| compound | symmetry | theory | result |
|---|---|---|---|
| tetragonal Sr2Pd4PtSb3 | P-4m2 | r²SCAN | worst-axis resistivity scaling figure of merit ρ_0 × λ 32.1 ×10⁻¹⁶ Ω m² |
| CaPt6Ga4 | P-6m2 | r²SCAN | worst-axis resistivity scaling figure of merit ρ_0 × λ 26.5 ×10⁻¹⁶ Ω m² |
| tetragonal Ba2Ni4Ga3Ge | P-4m2 | r²SCAN | worst-axis resistivity scaling figure of merit ρ_0 × λ 36.4 ×10⁻¹⁶ Ω m² |
| orthorhombic Pt2TiGa | Pmmn | r²SCAN | worst-axis resistivity scaling figure of merit ρ_0 × λ 18.7 ×10⁻¹⁶ Ω m² |
| monoclinic PdTeS | C2/m | r²SCAN | worst-axis resistivity scaling figure of merit ρ_0 × λ 91.2 ×10⁻¹⁶ Ω m² |
| tetragonal Ti2PdPtCu2Al2 | P-4m2 | r²SCAN | worst-axis resistivity scaling figure of merit ρ_0 × λ 24.3 ×10⁻¹⁶ Ω m² |
| tetragonal Ta5RuPt4 | P4/mmm | r²SCAN | worst-axis resistivity scaling figure of merit ρ_0 × λ 20.3 ×10⁻¹⁶ Ω m² |
| orthorhombic PdPtAg4 | Pmmm | r²SCAN | worst-axis resistivity scaling figure of merit ρ_0 × λ 17.6 ×10⁻¹⁶ Ω m² |
| CuAgZn3 | Pnma | r²SCAN | worst-axis resistivity scaling figure of merit ρ_0 × λ 10.5 ×10⁻¹⁶ Ω m² |
| tetragonal Ba2Pd3AuGe4 | P-4m2 | r²SCAN | worst-axis resistivity scaling figure of merit ρ_0 × λ 49.1 ×10⁻¹⁶ Ω m² |
| Cr4ZnAlC2 | P-6m2 | r²SCAN | worst-axis resistivity scaling figure of merit ρ_0 × λ 93.5 ×10⁻¹⁶ Ω m² |
| BaIrSb2 | Cmcm | r²SCAN+rVV10 | worst-axis resistivity scaling figure of merit ρ_0 × λ 37.1 ×10⁻¹⁶ Ω m² |
| hexagonal Ca3Mg2Ag3 | P63/mcm | r²SCAN | worst-axis resistivity scaling figure of merit ρ_0 × λ 18.0 ×10⁻¹⁶ Ω m² |
| tetragonal Hf3MnPt12 | P4/mmm | r²SCAN | worst-axis resistivity scaling figure of merit ρ_0 × λ 36.6 ×10⁻¹⁶ Ω m²; current spin polarisation P 5 % |
| tetragonal Y2CuAu3Ge4 | P-4m2 | r²SCAN | worst-axis resistivity scaling figure of merit ρ_0 × λ 58.6 ×10⁻¹⁶ Ω m² |
| tetragonal NbIn | I4/mmm | r²SCAN | worst-axis resistivity scaling figure of merit ρ_0 × λ 26.9 ×10⁻¹⁶ Ω m² |
| Fe3CoPt6 | P21/m | r²SCAN | worst-axis resistivity scaling figure of merit ρ_0 × λ 25.1 ×10⁻¹⁶ Ω m²; current spin polarisation P 82 % |
| monoclinic Sr3Ag4In2 | C2/m | r²SCAN | worst-axis resistivity scaling figure of merit ρ_0 × λ 33.8 ×10⁻¹⁶ Ω m² |
| tetragonal TiTaNiPt | P4mm | r²SCAN | worst-axis resistivity scaling figure of merit ρ_0 × λ 21.6 ×10⁻¹⁶ Ω m² |
| tetragonal Ti5NiRu4 | P4/mmm | r²SCAN | worst-axis resistivity scaling figure of merit ρ_0 × λ 26.8 ×10⁻¹⁶ Ω m² |
| monoclinic MnAl4 | Cm | r²SCAN | worst-axis resistivity scaling figure of merit ρ_0 × λ 62.9 ×10⁻¹⁶ Ω m² |
| trigonal BiCoRhO6 | P312 | r²SCAN+U | worst-axis resistivity scaling figure of merit ρ_0 × λ 53.6 ×10⁻¹⁶ Ω m²; current spin polarisation P 19 % |
| rhombohedral La2Mg2Zn15 | R-3m | r²SCAN | worst-axis resistivity scaling figure of merit ρ_0 × λ 22.7 ×10⁻¹⁶ Ω m² |
| tetragonal TiCo2Zn | P4/mmm | r²SCAN | worst-axis resistivity scaling figure of merit ρ_0 × λ 113 ×10⁻¹⁶ Ω m² |